Calculated properties

Formula, System, Theory, Remark, Magnetic moment of the Co solute [μB]
Co at the (11-23)[1-100] symmetric tilt grain boundary in hcp Ru, "substituting for Ru, 3.63 solute atoms per nm²", DFT (r2SCAN), the solute changed the boundary's structure; the functionals differ on the solute's moment, 1.77